Computed values

crystal; symmetry; method; result
KMo3S3; P63/m; r2SCAN+rVV10; "average net Bader charge per K atom 0.83 e; average net Bader charge per Mo atom 0.76 e; average net Bader charge per S atom -1.04 e"
TaNbIr2Ge2; Pm; DFT (r2SCAN); "average net Bader charge per Ta atom 1.61 e; average net Bader charge per Nb atom 1.49 e; average net Bader charge per Ir atom -1.59 e; average net Bader charge per Ge atom 0.04 e"
Y2RhPt intermetallic; Pmc21, No. 26; DFT (r2SCAN); "average net Bader charge per Y atom 1.68 e; average net Bader charge per Rh atom -1.57 e; average net Bader charge per Pt atom -1.79 e"
strontium zinc oxide (Sr3ZnO); Pm-3m, No. 221; r2SCAN+rVV10; "average net Bader charge per Sr atom 1.24 e; average net Bader charge per Zn atom -2.16 e; average net Bader charge per O atom -1.57 e"
Mg2SiO4; Cmc21, No. 36; DFT (r2SCAN); "average net Bader charge per Mg atom 1.76 e; average net Bader charge per Si atom 3.30 e; average net Bader charge per O atom -1.70 e"
ordered Mg0.5Cd0.5Te; R3m, No. 160; r2SCAN+rVV10; "average net Bader charge per Mg atom 1.60 e; average net Bader charge per Cd atom 0.61 e; average net Bader charge per Te atom -1.11 e"
sodium strontium iron fluoride (NaSrFeF6); P212121, No. 19; r2SCAN+U; "average net Bader charge per Na atom 0.91 e; average net Bader charge per Sr atom 1.75 e; average net Bader charge per Fe atom 2.13 e; average net Bader charge per F atom -0.80 e"
barium gadolinium oxide (Ba3Gd4O9); R3, No. 146; DFT (r2SCAN); "average net Bader charge per Ba atom 1.53 e; average net Bader charge per Gd atom 2.07 e; average net Bader charge per O atom -1.43 e"
tantalum vanadium carbide (TaV2C2); R-3m, No. 166; DFT (r2SCAN); "average net Bader charge per Ta atom 1.85 e; average net Bader charge per V atom 0.94 e; average net Bader charge per C atom -1.86 e"
Y3GeSe2; P-3m1, No. 164; DFT (r2SCAN); "average net Bader charge per Y atom 1.74 e; average net Bader charge per Ge atom -2.11 e; average net Bader charge per Se atom -1.56 e"
Ba5Sb2O9(O2); C2/c; DFT (r2SCAN); "average net Bader charge per Ba atom 1.60 e; average net Bader charge per Sb atom 2.95 e; average net Bader charge per O atom -1.26 e"
bismuth tantalum oxide (Bi6TaO12); R-3, No. 148; DFT (r2SCAN); "average net Bader charge per Bi atom 1.99 e; average net Bader charge per Ta atom 3.01 e; average net Bader charge per O atom -1.24 e"
Pt2ZnAl; P4/mmm; DFT (r2SCAN); "average net Bader charge per Pt atom -1.35 e; average net Bader charge per Zn atom 0.61 e; average net Bader charge per Al atom 2.10 e"
V7W6 intermetallic; R-3m, No. 166; DFT (r2SCAN); "average net Bader charge per V atom 0.38 e; average net Bader charge per W atom -0.44 e"
strontium zinc tungsten nitride (SrZn2WN4); I-42m, No. 121; DFT (r2SCAN); "average net Bader charge per Sr atom 1.53 e; average net Bader charge per Zn atom 1.11 e; average net Bader charge per W atom 2.45 e; average net Bader charge per N atom -1.55 e"
ZnCoSi2O6; C2/c, No. 15; r2SCAN+U; "average net Bader charge per Zn atom 1.37 e; average net Bader charge per Co atom 1.45 e; average net Bader charge per Si atom 3.33 e; average net Bader charge per O atom -1.58 e"
BaPt(BO3)2; R-3, No. 148; DFT (r2SCAN); "average net Bader charge per Ba atom 1.68 e; average net Bader charge per Pt atom 1.75 e; average net Bader charge per B atom 2.41 e; average net Bader charge per O atom -1.37 e"
Y2RhPt3Ge4; P-4m2; DFT (r2SCAN); "average net Bader charge per Y atom 1.82 e; average net Bader charge per Rh atom -0.58 e; average net Bader charge per Pt atom -1.32 e; average net Bader charge per Ge atom 0.23 e"
AlH2P3O10·2H2O; P2/c, No. 13; r2SCAN+rVV10; "average net Bader charge per Al atom 2.63 e; average net Bader charge per H atom 0.65 e; average net Bader charge per P atom 3.90 e; average net Bader charge per O atom -1.52 e"
MoCr5; Cmmm; DFT (r2SCAN); "average net Bader charge per Mo atom -0.42 e; average net Bader charge per Cr atom 0.08 e"
mercury indium bromide (Hg4InBr); P-1, No. 2; DFT (r2SCAN); "average net Bader charge per Hg atom -0.02 e; average net Bader charge per In atom 0.68 e; average net Bader charge per Br atom -0.62 e"
CdBeTe2; Pna21; r2SCAN+rVV10; "average net Bader charge per Cd atom 0.59 e; average net Bader charge per Be atom 1.55 e; average net Bader charge per Te atom -1.07 e"
yttrium silver telluride (YAgTe2); P21/c, No. 14; r2SCAN+rVV10; "average net Bader charge per Ag atom 0.16 e; average net Bader charge per Y atom 1.84 e; average net Bader charge per Te atom -1.00 e"
Ca2C3; Fdd2; DFT (r2SCAN); "average net Bader charge per Ca atom 1.43 e; average net Bader charge per C atom -0.96 e"
BaSr2Ir; Cm; r2SCAN+rVV10; "average net Bader charge per Ba atom 0.80 e; average net Bader charge per Sr atom 0.75 e; average net Bader charge per Ir atom -2.30 e"
TlAg2ICl6; P1, No. 1; r2SCAN+rVV10; "average net Bader charge per Tl atom 1.35 e; average net Bader charge per Ag atom 0.61 e; average net Bader charge per I atom 0.44 e; average net Bader charge per Cl atom -0.50 e"
palladium indium boride (Pd6In2B); P4/mmm, No. 123; DFT (r2SCAN); "average net Bader charge per Pd atom -0.30 e; average net Bader charge per In atom 0.79 e; average net Bader charge per B atom 0.24 e"
NaIn(SeO4)2; C2/m, No. 12; DFT (r2SCAN); "average net Bader charge per Na atom 0.91 e; average net Bader charge per In atom 2.11 e; average net Bader charge per Se atom 3.00 e; average net Bader charge per O atom -1.13 e"
Nb4SnSiC2; P-6m2, No. 187; DFT (r2SCAN); "average net Bader charge per Nb atom 1.32 e; average net Bader charge per Sn atom -0.66 e; average net Bader charge per Si atom -0.91 e; average net Bader charge per C atom -1.85 e"
indium zirconium bromide (InZrBr5); C2/c, No. 15; r2SCAN+rVV10; "average net Bader charge per In atom 0.80 e; average net Bader charge per Zr atom 2.24 e; average net Bader charge per Br atom -0.61 e"
Rb2BaMgBr6; P21/c; r2SCAN+rVV10; "average net Bader charge per Rb atom 0.85 e; average net Bader charge per Ba atom 1.55 e; average net Bader charge per Mg atom 1.72 e; average net Bader charge per Br atom -0.83 e"
Ba2Au3GaAl4 intermetallic; P-4m2, No. 115; DFT (r2SCAN); "average net Bader charge per Ba atom 1.24 e; average net Bader charge per Au atom -2.24 e; average net Bader charge per Ga atom -0.84 e; average net Bader charge per Al atom 1.27 e"